{"compound": "α-cristobalite SiO2(101) with 4.9 single silanols per nm²", "system": "etch step (*O)3SiF + H2O(g) → (*O)2SiF(OH) + *OH (H2O breaking the Si-O back bond; biaxially strained by +4%), 1.76 nm² cell", "method": "HSE06-D3(BJ)//r²SCAN+rVV10 with a ωB97M-V cluster correction", "remark": "not checked against measurements; the reference surface relaxed to a lower form", "pre-reaction adsorption energy (negative = favorable) [eV]": -0.68, "ΔE (separated reactants → product) [eV]": 0.11}
{"compound": "(2×1) Si(100) with one hydrogen atom chemisorbed on each atom of the surface dimers", "system": "etch step Br2(g) → Br (held as an anion, near the surface but with no covalent bond to it) + Br (on a further Si and its neighbour Si), with the surface's Si-Si parted (the first reaction of Br2 near the Si-Si dimer bond of (*Si)2(*SiH)SiBr), 1.18 nm² slab model", "method": "HSE06-D3(BJ)//r²SCAN+rVV10 with a ωB97M-V cluster correction", "remark": "not checked against measurements", "pre-reaction adsorption energy (negative = favorable) [eV]": -0.27, "ΔE (separated reactants → product) [eV]": 0.11}
{"compound": "β-Si3N4(0001) with 6.0 NH2 and 6.0 NH per nm²", "system": "reaction N-H* + AlHMe2 → N-AlMe2* + H2 (first ligand exchange), 1.50 nm² cell", "method": "RPBE//r²SCAN+rVV10", "remark": "not checked against measurements", "adsorption energy prior to reaction (negative values indicate binding) [eV]": -0.79, "final-state energy with the by-product desorbed, referenced to the isolated reactants [eV]": -0.58, "ΔE from infinitely separated reactants to infinitely separated products for the best of the sites tested [eV]": -0.37, "relative energy of the adsorbed product state before desorption (separated reactants = 0) [eV]": -0.52, "desorption energy E_des of the gaseous product [eV]": -0.06}